Simulation summary

Calculations on an O atom (of a hydroxyl; neighbours Zn at 1.93 Å (which has 4 O), In at 2.08 Å (6 O); H at 0.986 Å; 0.99 Å from the defect) at interstitial H (charge +1; as a hydroxyl; nearest metals Zn at 2.5 Å, In at 2.6 Å, Ga at 3.0 Å, In at 3.0 Å and In at 3.2 Å) in am-InGaZnO4 (broadened by 1 eV, energy scale aligned to the experimental peak of ZnO) with LAK with a full core hole on r2SCAN geometries (remark: not checked against measurements; a learned potential made the glass; includes a lasting rearrangement of the glass) yield a maximum cross section σ_max of the sole O K-edge absorption peak of 1.41 Mb.